Calculated properties

When P trapped at a vacancy of Ti in Ti2N (P42/mnm) (P next to 5 Ti and 1 N, host N displaced off the lattice sites) is calculated with r²SCAN, the closest P-Ti contact is 2.31 Å, the closest P-N contact is 2.84 Å, the off-center displacement of P from the vacancy at the nearest ideal N site is 0.65 Å and the distance from P to the nearest Ti vacancy is 1.4 Å.